Calculated properties

Compound	Symmetry	System	measured	Method	Result
LuIrPtSi2	P4/nmm	-	-	DFT-r2SCAN	modulus of rigidity 74 GPa; Young's modulus 197 GPa
CeNiSb	F-43m	-	-	DFT-r2SCAN	cell volume per atom 23.0 Å³/atom
CaMnC	P4/nmm	double counting: following, kelvin: 600	-	r2SCAN+DMFT at 600 K, paramagnetic	calculated paramagnetic-phase band gap from dynamical mean-field theory 0.0 eV
realgar (arsenic monosulfide)	P21/c, #14	-	band gap 2.5 eV (realgar)	DFT-HSE06	calculated energy band gap 2.24 eV
IrSiZr	Pnma, #62	(100) face	-	DFT-r2SCAN	specific surface energy 2.40 J/m²
Li8Fe4O11	P1	-	-	DFT-r2SCAN	E_form -1.89 eV atom⁻¹
F6PbRu	P-1, #2	-	-	DFT-r2SCAN	E_form -2.22 eV atom⁻¹
GeSb6Ti10	P-31m, #162	-	-	r2SCAN+DMFT at 600 K with a fixed double counting, paramagnetic	calculated paramagnetic-phase band gap from dynamical mean-field theory 0.0 eV; mass renormalisation factor within DMFT 1.22; Sommerfeld coefficient γ per formula unit from DMFT 30.8 mJ/(mol K²); largest equal-time local moment ⟨m_z²⟩^(1/2) from dynamical mean-field theory (DMFT) 1.64 μ_B; largest PM-state long-lived site magnetic moment along one axis calculated with DMFT 0.16 μ_B
Ba3Bi2O9Te	P-3c1, #165	-	-	DFT-r2SCAN	E_form -2.10 eV atom⁻¹
BaSrY4O8	Pmc21	-	-	DFT-r2SCAN	cell volume per atom 15.1 Å³/atom
Pb3GeTe4	Pm-3m	-	-	r2SCAN+rVV10	modulus of rigidity 30.1 GPa; Young's modulus 74 GPa
BaMgNa2O8P2	P-3, #147	(0001) face	-	DFT-r2SCAN	specific surface energy 0.76 J/m²